Formula	Symmetry	Case	Functional	net magnetic moment μ [μ_B/atom]
ScIrCoGa	F-43m	(110) surface, 10.7 Å film	BEEF-vdW	0.08
MgV<sub>4</sub>S<sub>8</sub>(0 0 1) slab	F-43m	4.9 Å thick film	DFT (PBEsol)	0.46